Simulation summary

A P substitutional on Ge in zincblende Ge0.5Si0.5 (space group F-43m) (ordered structure, +1 charge state, electron-phonon scattering neglected) was studied in HSE06 (partly with r²SCAN force constants) + T-matrix and Boltzmann transport (remark: the same calculation in r2SCAN missed its lab check on dopants that give free carriers; the real, disordered material conducts heat much less well), where its lattice thermal conductivity at 300 K (1e17 defects/cm³) equals 133 W/(m K), its lattice thermal conductivity at 300 K (1e18 defects/cm³) equals 132 W/(m K), its lattice thermal conductivity at 300 K (1e19 defects/cm³) equals 126 W/(m K), its lattice thermal conductivity at 300 K (1e20 defects/cm³) equals 93.4 W/(m K) and its lattice thermal conductivity at 300 K (1e21 defects/cm³) equals 42.5 W/(m K). An As substitutional on N in wurtzite AlN (space group P63mc) (charge state +1, 1 unpaired electron, free-carrier scattering neglected, defect concentration 1×10²⁰ cm⁻³, directionally averaged) was studied in PBEsol (partly with r²SCAN force constants) + T-matrix and Boltzmann transport (remark: the same calculation in r2SCAN missed its lab check on dopants that give free carriers; leaves out scattering by the defect's spin or reorientation; from a small supercell, whose images affect the defect strongly; sensitive to a small gap between the defect's levels), where its lattice thermal conductivity at 300 K (with only the defect's mass change) equals 151 W/(m K). Within HSE06 (partly with r²SCAN force constants) + T-matrix and Boltzmann transport, the Mg interstitial in α-Al2O3 (space group R-3c) (q = +2, without phonon-carrier scattering, orientational average) (remark: the same calculation in r2SCAN missed its lab check on dopants that give free carriers; the defect's scattering is probably a little low) is found to have a lattice thermal conductivity at 300 K (1e17 defects/cm³) of 37.3 W/(m K), a lattice thermal conductivity at 300 K (1e18 defects/cm³) of 37.2 W/(m K), a lattice thermal conductivity at 300 K (1e19 defects/cm³) of 36.4 W/(m K), a lattice thermal conductivity at 300 K (1e20 defects/cm³) of 30.7 W/(m K) and a lattice thermal conductivity at 300 K (1e21 defects/cm³) of 18.1 W/(m K). Within PBEsol (partly with r²SCAN force constants) + T-matrix and Boltzmann transport, an O substitutional on P in zincblende BP (charge state q = 0, spin S = 1/2) (remark: the same calculation in r2SCAN missed its lab check; leaves out scattering by the defect's spin or reorientation; from a small supercell, whose images affect the defect strongly) is found to have a lattice thermal conductivity at 300 K (1e17 defects/cm³) of 495 W/(m K), a lattice thermal conductivity at 300 K (1e18 defects/cm³) of 487 W/(m K), a lattice thermal conductivity at 300 K (1e19 defects/cm³) of 426 W/(m K), a lattice thermal conductivity at 300 K (1e20 defects/cm³) of 238 W/(m K) and a lattice thermal conductivity at 300 K (1e21 defects/cm³) of 83.2 W/(m K). Within HSE06 (partly with r²SCAN force constants) + T-matrix and Boltzmann transport, a C substitutional on O in rutile GeO2 (neutral charge state, isotropic average) (remark: the same calculation in r2SCAN missed its lab check; the change in the bonds probably reaches beyond the atoms calculated) is found to have a lattice thermal conductivity at 300 K (1e17 defects/cm³) of 52.5 W/(m K), a lattice thermal conductivity at 300 K (1e18 defects/cm³) of 52.4 W/(m K), a lattice thermal conductivity at 300 K (1e19 defects/cm³) of 51.6 W/(m K), a lattice thermal conductivity at 300 K (1e20 defects/cm³) of 45.9 W/(m K) and a lattice thermal conductivity at 300 K (1e21 defects/cm³) of 27.8 W/(m K). Within r²SCAN + T-matrix and Boltzmann transport, an Y substitutional on Hf in monoclinic HfO2 (defect charge -1, conc. 1E20 cm-3, w/o free-carrier scattering, directional avg.) (remark: this method missed its lab check on dopants that give free carriers; the defect's scattering is probably a little low; the host's anharmonic force constants fit less well than usual) is found to have a lattice thermal conductivity at 300 K (free paths limited by boundaries to 20 nm) of 5.09 W/(m K), a lattice thermal conductivity at 300 K (free paths limited by boundaries to 100 nm) of 7.88 W/(m K) and a lattice thermal conductivity at 300 K (free paths limited by boundaries to 1000 nm) of 10.9 W/(m K). Within PBEsol (partly with r²SCAN force constants) + T-matrix and Boltzmann transport, substitutional Pb in diamond-cubic Ge (neutral charge state) (remark: the same calculation in r2SCAN missed its lab check; the host's gap nearly or wholly closes in this functional) is found to have a lattice thermal conductivity at 300 K (1e17 defects/cm³) of 49.8 W/(m K), a lattice thermal conductivity at 300 K (1e18 defects/cm³) of 48.9 W/(m K), a lattice thermal conductivity at 300 K (1e19 defects/cm³) of 44.2 W/(m K), a lattice thermal conductivity at 300 K (1e20 defects/cm³) of 30.7 W/(m K) and a lattice thermal conductivity at 300 K (1e21 defects/cm³) of 13.6 W/(m K). Within PBEsol (partly with r²SCAN force constants) + T-matrix and Boltzmann transport, La on C's site in 4H-SiC (space group P63mc) (4H polytype, hexagonal (h) C site, charge -1, La relaxed off the site, no free-carrier scattering, 1e20 defects/cm³) (remark: the same calculation in r2SCAN missed its lab check on dopants that give free carriers; the defect's scattering is probably a little low; from a small supercell, whose images affect the defect strongly) is found to have a lattice thermal conductivity at 300 K (perpendicular to c) of 107 W/(m K) and a lattice thermal conductivity at 300 K (along c) of 98.2 W/(m K). A Ge substitutional on Be in wurtzite BeO (space group P63mc) (q = +2, without phonon-carrier scattering, orientational average) was studied in r²SCAN + T-matrix and Boltzmann transport (remark: this method missed its lab check on dopants that give free carriers; the defect's scattering is probably a little low), where its lattice thermal conductivity at 300 K (1e17 defects/cm³) equals 353 W/(m K), its lattice thermal conductivity at 300 K (1e18 defects/cm³) equals 346 W/(m K), its lattice thermal conductivity at 300 K (1e19 defects/cm³) equals 298 W/(m K), its lattice thermal conductivity at 300 K (1e20 defects/cm³) equals 148 W/(m K) and its lattice thermal conductivity at 300 K (1e21 defects/cm³) equals 39.7 W/(m K). Within r²SCAN + T-matrix and Boltzmann transport, substitutional H in diamond (C) (1E20 defects/cm3 of charge +1, H relaxes away from the ideal site, phonon scattering by carriers not included) (remark: this method missed its lab check on dopants that give free carriers) is found to have a lattice thermal conductivity at 300 K (with only the defect's mass change) of 1660 W/(m K) and a lattice thermal conductivity at 300 K (with only the defect's force-constant change) of 609 W/(m K). Cd on Zn's site in wurtzite ZnO (space group P63mc) (neutral, averaged over directions) was studied in HSE06 (partly with r²SCAN force constants) + T-matrix and Boltzmann transport (remark: the same calculation in r2SCAN missed its lab check), where its lattice thermal conductivity at 300 K (1e17 defects/cm³) equals 54.1 W/(m K), its lattice thermal conductivity at 300 K (1e18 defects/cm³) equals 53.7 W/(m K), its lattice thermal conductivity at 300 K (1e19 defects/cm³) equals 50.7 W/(m K), its lattice thermal conductivity at 300 K (1e20 defects/cm³) equals 38.6 W/(m K) and its lattice thermal conductivity at 300 K (1e21 defects/cm³) equals 20.0 W/(m K). Within PBEsol (partly with r²SCAN force constants) + T-matrix and Boltzmann transport, a B substitutional on Al in AlSb (space group F-43m) (neutral, defect concentration 1 × 10²⁰ cm⁻³) (remark: the same calculation in r2SCAN missed its lab check) is found to have a lattice thermal conductivity at 300 K (with only the defect's mass change) of 39.6 W/(m K) and a lattice thermal conductivity at 300 K (with only the defect's force-constant change) of 28.3 W/(m K). A Li substitutional on Zn in ZnInGaO4 (space group R3m) (ordered cell, q = -1, no phonon-electron scattering, n_def = 1e20 cm⁻³, isotropic average) was studied in HSE06 (partly with r²SCAN force constants) + T-matrix and Boltzmann transport (remark: the same calculation in r2SCAN missed its lab check on dopants that give free carriers; the real, disordered material conducts heat much less well), where its lattice thermal conductivity at 300 K (with only the defect's mass change) equals 23.8 W/(m K). Na on Ga's site in zinc-blende GaAs (space group F-43m) (charge -2, no free-carrier scattering, 1e20 defects/cm³) was studied in HSE06 (partly with r²SCAN force constants) + T-matrix and Boltzmann transport (remark: the same calculation in r2SCAN missed its lab check on dopants that give free carriers; the defect's scattering is probably a little low), where its lattice thermal conductivity at 300 K (free paths limited by boundaries to 20 nm) equals 5.33 W/(m K), its lattice thermal conductivity at 300 K (free paths limited by boundaries to 100 nm) equals 9.61 W/(m K) and its lattice thermal conductivity at 300 K (free paths limited by boundaries to 1000 nm) equals 14.7 W/(m K). Within PBEsol (partly with r²SCAN force constants) + T-matrix and Boltzmann transport, a Ca substitutional on Ga in wurtzite GaN (space group P63mc) (q = -1, without phonon-carrier scattering, orientational average) (remark: the same calculation in r2SCAN missed its lab check on dopants that give free carriers; the defect's scattering is probably a little low) is found to have a lattice thermal conductivity at 300 K (1e17 defects/cm³) of 224 W/(m K), a lattice thermal conductivity at 300 K (1e18 defects/cm³) of 222 W/(m K), a lattice thermal conductivity at 300 K (1e19 defects/cm³) of 204 W/(m K), a lattice thermal conductivity at 300 K (1e20 defects/cm³) of 129 W/(m K) and a lattice thermal conductivity at 300 K (1e21 defects/cm³) of 45.0 W/(m K). Substitutional Er in diamond cubic Si (1E20 defects/cm3 of charge -1, Er relaxes away from the ideal site, phonon scattering by carriers not included) was studied in r²SCAN + T-matrix and Boltzmann transport (remark: this method missed its lab check on dopants that give free carriers; rough, as an atom is too loosely held to be harmonic), where its lattice thermal conductivity at 300 K (free paths limited by boundaries to 20 nm) equals 11.3 W/(m K), its lattice thermal conductivity at 300 K (free paths limited by boundaries to 100 nm) equals 18.9 W/(m K) and its lattice thermal conductivity at 300 K (free paths limited by boundaries to 1000 nm) equals 24.3 W/(m K). Al on B's site in BN (space group F-43m) (neutral) was studied in PBEsol (partly with r²SCAN force constants) + T-matrix and Boltzmann transport (remark: the same calculation in r2SCAN missed its lab check), where its lattice thermal conductivity at 300 K (1e17 defects/cm³) equals 867 W/(m K), its lattice thermal conductivity at 300 K (1e18 defects/cm³) equals 849 W/(m K), its lattice thermal conductivity at 300 K (1e19 defects/cm³) equals 738 W/(m K), its lattice thermal conductivity at 300 K (1e20 defects/cm³) equals 458 W/(m K) and its lattice thermal conductivity at 300 K (1e21 defects/cm³) equals 199 W/(m K). A B substitutional on As in zincblende AlAs (q = -2, n_def = 1 × 10²⁰ cm⁻³, no scattering by free carriers) was studied in r²SCAN + T-matrix and Boltzmann transport (remark: this method missed its lab check on dopants that give free carriers; the defect's scattering is probably a little low), where its lattice thermal conductivity at 300 K (with only the defect's force-constant change) equals 68.1 W/(m K). Within r²SCAN + T-matrix and Boltzmann transport, an Ag substitutional on In in zincblende InP (space group F-43m) (q = -2, n_def = 1 × 10²⁰ cm⁻³, no scattering by free carriers) (remark: this method missed its lab check on dopants that give free carriers; the change in the bonds probably reaches beyond the atoms calculated) is found to have a lattice thermal conductivity at 300 K (with only the defect's mass change) of 63.2 W/(m K). The H interstitial in alpha-Ga2O3 (space group R-3c) (defect charge +1, conc. 1E20 cm-3, w/o free-carrier scattering, directional avg.) was studied in PBEsol (partly with r²SCAN force constants) + T-matrix and Boltzmann transport (remark: the same calculation in r2SCAN missed its lab check on dopants that give free carriers; the defect's scattering is probably a little low), where its lattice thermal conductivity at 300 K (free paths limited by boundaries to 20 nm) equals 5.44 W/(m K), its lattice thermal conductivity at 300 K (free paths limited by boundaries to 100 nm) equals 8.29 W/(m K) and its lattice thermal conductivity at 300 K (free paths limited by boundaries to 1000 nm) equals 12.1 W/(m K). A N substitutional on O in monoclinic ZrO2 (three-coordinate oxygen site, charge state -1, defect density 1 × 10^20 cm^-3, without electron-phonon scattering, orientationally averaged) was studied in HSE06 (partly with r²SCAN force constants) + T-matrix and Boltzmann transport (remark: the same calculation in r2SCAN missed its lab check on dopants that give free carriers; the host's anharmonic force constants fit less well than usual), where its lattice thermal conductivity at 300 K (with only the defect's mass change) equals 11.1 W/(m K). Within PBEsol (partly with r²SCAN force constants) + T-matrix and Boltzmann transport, As on O's site in bixbyite In2O3 (space group Ia-3) (charge +1, As relaxed off the site, no free-carrier scattering) (remark: the same calculation in r2SCAN missed its lab check on dopants that give free carriers; the defect's scattering is probably a little low) is found to have a lattice thermal conductivity at 300 K (1e17 defects/cm³) of 12.8 W/(m K), a lattice thermal conductivity at 300 K (1e18 defects/cm³) of 12.7 W/(m K), a lattice thermal conductivity at 300 K (1e19 defects/cm³) of 12.1 W/(m K) and a lattice thermal conductivity at 300 K (1e20 defects/cm³) of 9.07 W/(m K). A B substitutional on Si in β-Si3N4 (defect charge -1, conc. 1E20 cm-3, w/o free-carrier scattering, directional avg.) was studied in r²SCAN + T-matrix and Boltzmann transport (remark: this method missed its lab check on dopants that give free carriers; the defect's scattering is probably a little low; this method makes the pure crystal's conductivity far too high), where its lattice thermal conductivity at 300 K (with only the defect's force-constant change) equals 175 W/(m K). Ga on In's site in wurtzite InN (space group P63mc) (neutral, 1e20 defects/cm³, averaged over directions) was studied in HSE06 (partly with r²SCAN force constants) + T-matrix and Boltzmann transport (remark: the same calculation in r2SCAN missed its lab check), where its lattice thermal conductivity at 300 K (free paths limited by boundaries to 20 nm) equals 11.2 W/(m K), its lattice thermal conductivity at 300 K (free paths limited by boundaries to 100 nm) equals 25.9 W/(m K) and its lattice thermal conductivity at 300 K (free paths limited by boundaries to 1000 nm) equals 52.3 W/(m K).